DFT results

RPBE+D4 run on diffusive transport of boron in the bulk of rhodium (remark: the same calculation in r2SCAN missed its lab check) finished: activation energy including any defect formation = 2.39 eV